Calculated properties

Q: What does r2SCAN meta-GGA give for manganese on the carbon site in HfC (Fm-3m) (element-rich limits at μ_i = μ_i(pure element) or where a vacancy formation energy reaches zero, other compounds neglected) (remark: not checked against measurements)?
A: The Mn impurity formation energy in the Hf-rich limit, referenced to bulk Mn is 5.14 eV and the Mn impurity formation energy in the C-rich limit, referenced to bulk Mn is 6.58 eV.